With HSE06 on r²SCAN geometries, we obtain for a Ga atom (bonded to 4 O; 3.11 Å from the defect) at an O vacancy holding one H (charge -1; as H on metal; the missing O was bonded to 2 In, 1 Ga and 1 Zn; nearest metals Zn at 1.8 Å, In at 1.8 Å, Ga at 1.9 Å, In at 2.7 Å and Ga at 3.3 Å) in amorphous InGaZnO4 (cooled at 270 K/ps) (remark: such values missed their lab check; a learned potential made the glass; it may ionize in a larger cell; metals trap two of the electrons, and in HSE06 such forms are almost never as stable as charge +1; includes a lasting rearrangement of the glass) a NQCC C_Q for Ga-71 of -14.3 MHz.